DFT results

At the r2SCAN+U level, Cs3Li2PuBr9 (P-3m1, no. 164) shows a magnetization M of 0.00 μ_B/atom.
At the r2SCAN+rVV10 level, MnTa2S6 (P-1, no. 2) shows a magnetization M of 0.00 μ_B/atom.
According to r2SCAN+rVV10, RhH2Cl6 (C2/c, no. 15) has a magnetization M of 0.00 μ_B/atom.
According to r2SCAN+rVV10, RbKPdAs (Ama2, no. 40) has a magnetization M of 0.13 μ_B/atom.